At the LDA (VWN)+SOC level, WC-type WN shows a density of states within about 0.2 eV of the Fermi level of 0.521 states/eV per atom and a mean Fermi velocity of 6.685 10⁵ m/s. According to WC, rhombohedral Zn$_{5}$Sn (R32) has a density of states within about 0.2 eV of the Fermi level of 0.266 states/eV per atom. At the DFT-PBE level, Mg4PdZn (C2/m) shows a density of states within about 0.2 eV of the Fermi level of 0.281 states/eV per atom. According to DFT-PBEsol, orthorhombic CuCdGa$_{4}$Bi$_{4}$ (C222) (at 4.5 GPa) has a density of states within about 0.2 eV of the Fermi level of 0.417 states/eV per atom. According to DFT (LDA), NbS2 (P-3m1) has a density of states within about 0.2 eV of the Fermi level of 0.531 states/eV per atom, a mean Fermi velocity of 4.984 10⁵ m/s, a shear modulus (Hill average) of 44.72 GPa, a Young's modulus (Hill average) of 106.5 GPa, an elastic constant C11 of 184.9 GPa and an elastic constant C12 of 35.89 GPa. According to WC, trigonal IrPtO$_{4}$ (P$\bar{3}$m1) (+1.6% biaxial strain in the (0001) plane) has a density of states within about 0.2 eV of the Fermi level of 0.462 states/eV per atom. At the DFT-PBE level, rhombohedral HfNbCN (R3m) (+3% uniaxial strain along [1-100]) shows a density of states within about 0.2 eV of the Fermi level of 0.346 states/eV per atom, a mean Fermi velocity of 6.421 10⁵ m/s, an energy relative to the unstrained cell of 13.36 meV/atom and a uniaxial stress, positive in tension of 12.05 GPa. According to DFT-PBEsol, monoclinic TaHf$_{3}$Si$_{3}$Ge (Pm) (remark: doubtful: the cells may differ in a second way, such as a distortion that only some of them made, so their differences needn't come from the stated change) has a density of states within about 0.2 eV of the Fermi level of 0.388 states/eV per atom. According to DFT-PBEsol, Ba2NbSnO6 (Fm-3m) (at 6 GPa) has a density of states within about 0.2 eV of the Fermi level of 0.778 states/eV per atom. According to DFT (LDA), trigonal Fe$_{5}$Co (P$\bar{3}$m1) has a density of states within about 0.2 eV of the Fermi level of 1.353 states/eV per atom, a spin polarisation near the Fermi level of -42.20 % and a largest spin moment on one atom of 2.520 μB. According to PW91, cubic La$_{2}$NiMnS$_{6}$ (Fm$\bar{3}$m) has a density of states within about 0.2 eV of the Fermi level of 0.317 states/eV per atom, a spin polarisation near the Fermi level of -15.48 % and a largest spin moment on one atom of 2.837 μB. According to DFT-r2SCAN, D022 VAl$_{3}$ (remark: doubtful) has a density of states within about 0.2 eV of the Fermi level of 0.158 states/eV per atom.